{"formula": "Σ3 (557̄)/(1̄1̄3)[11̄0] asymmetric tilt grain boundary in fcc Au", "xc": "r2SCAN meta-GGA", "remark": "a lower structure may exist; may depend on the cell's size", "radius of the largest sphere that contains no nucleus [Å]": 2.21}
{"formula": "(112̄1)[11̄00] STGB in hcp Zr", "xc": "r2SCAN meta-GGA", "remark": "r2SCAN puts another bulk phase lower", "radius of the largest sphere that contains no nucleus [Å]": 2.26}
{"formula": "Σ3 (110) twist grain boundary in fcc Ag", "xc": "r2SCAN meta-GGA", "remark": "a lower structure may exist", "radius of the largest sphere that contains no nucleus [Å]": 2.22}
{"formula": "the Σ65 (740)[001] symmetric tilt grain boundary in fcc Cu", "xc": "r2SCAN meta-GGA", "radius of the largest sphere that contains no nucleus [Å]": 2.02}